Computed values

## KAl2(PO4)2F·4H2O (space group Pba2)
r²SCAN+rVV10 results
average QTAIM atomic volume of K: 19.4 Å^3
average QTAIM atomic volume of Al: 3.1 Å^3
average QTAIM atomic volume of H: 1.6 Å^3
average QTAIM atomic volume of P: 2.7 Å^3
average QTAIM atomic volume of O: 15.3 Å^3
average QTAIM atomic volume of F: 12.9 Å^3